Computed values

| formula | system | functional | remark | result |
|---|---|---|---|---|
| Si on Hf's site near the interface of amorphous HfO2 on amorphous SiO2 | 0.3 Å into the amorphous HfO2 from interface 2, at a site bonded to 7 O | HISS | one site in one model; the glass itself may hold the carrier; not converged with the cell's size; the same calculation in HSE06 missed its lab check | (0/-2) charge transition level above the a-HfO₂ VBM 5.69 eV |
| O_i near the a-HfO₂/a-Al₂O₃ interface | 0.9 Å into the amorphous HfO2 from interface 1, bonded to 1 Hf + 1 O at charge +2, bonded to 2 Al + 1 Hf at charge -2 | r²SCAN | one site in one model; a metastable level in HSE06; the glass itself may hold the carrier; includes a wider rearrangement of the stack; not converged with the cell's size; its depth differs with its charge; the same calculation in HSE06 missed its lab check | (+1/-2) charge transition level above the a-HfO₂ VBM 0.81 eV |
| As on Ga's site near the interface of HfO2 on GaAs(110) | 7.1 Å into the GaAs from interface 2, the lower (110) face of GaAs against HfO2, at a site bonded to 4 As | HSE | one site in one model; one charge is only metastable; this method missed its lab check | (0/-2) charge transition level above the a-HfO₂ VBM 4.65 eV; E_CBM(a-HfO₂) − ε(0/-2) 0.91 eV; (-1/-2) charge transition level above the VBM of GaAs 1.35 eV; E_CBM(GaAs) − ε(-1/-2) -0.10 eV; (-1/-2) charge transition level above the a-HfO₂ VBM 4.54 eV; E_CBM(a-HfO₂) − ε(-1/-2) 1.01 eV |